RPBE//r2SCAN+rVV10 run on OH-terminated amorphous SiO2 (4.1 OH/nm²), reaction O-H* + O-SiI3* → (O)2SiI2* + HI (later ligand exchange; following O-H* + SiI4 → O-SiI3* + HI; the grafted Si is bonded to one O of the surface), 1.45 nm² slab cell (remark: r2SCAN+rVV10 missed its lab check on barriers; one patch of a glass that a learned potential made) finished: forward activation energy = 1.45 eV, reverse barrier height with respect to the products in their adsorbed state = 1.13 eV
r2SCAN+rVV10 run on germanium (100)-(2×1) whose dimers each hold one SH and one hydrogen, with all SH on the same side of the row, etch step (*Ge)2(*GeH)Ge(SH) + HF(g) + H2O(g) → (*Ge)(*GeH)GeF(SH) + *GeH + H2O(g) (HF breaking the Ge-Ge back bond, with H2O as the proton's relay), at the site Ge, initially S at 2.26 Å and Ge at 2.45, 2.46, 2.50 Å, surface cell of 1.28 nm² (remark: this method missed its lab check on barriers) finished: intrinsic barrier from the adsorbed state = 1.89 eV, saddle-point energy relative to the separated reactants = 0.79 eV, energy barrier of the back reaction from the adsorbed products = 0.92 eV